Within a constant relaxation time in r2SCAN with spin-orbit coupling, orthorhombic CdNaSb (Pnma) (temperature: 300, doping: 20) is found to have an n-type Seebeck coefficient S (CRTA, n = 10²⁰ cm⁻³, T = 300 K) of -52 uV/K and a Seebeck coefficient at 300 K and a hole concentration of 10²⁰ cm⁻³ in the constant relaxation time approximation of 99 uV/K. cubic InRhK2H6 (Fm-3m) (temperature: 300, doping: 20) was studied in a constant relaxation time in r2SCAN, where its n-type Seebeck coefficient S (CRTA, n = 10²⁰ cm⁻³, T = 300 K) equals -253 uV/K and its Seebeck coefficient at 300 K and a hole concentration of 10²⁰ cm⁻³ in the constant relaxation time approximation equals 48 uV/K. zinc-blende HgO (temperature: 300, doping: 20) was studied in a constant relaxation time in r2SCAN with spin-orbit coupling, where its n-type Seebeck coefficient S (CRTA, n = 10²⁰ cm⁻³, T = 300 K) equals -231 uV/K and its Seebeck coefficient at 300 K and a hole concentration of 10²⁰ cm⁻³ in the constant relaxation time approximation equals 289 uV/K. cubic BaKP (F-43m) (temperature: 300, doping: 20) was studied in a constant relaxation time in r2SCAN, where its n-type Seebeck coefficient S (CRTA, n = 10²⁰ cm⁻³, T = 300 K) equals -261 uV/K and its Seebeck coefficient at 300 K and a hole concentration of 10²⁰ cm⁻³ in the constant relaxation time approximation equals 352 uV/K.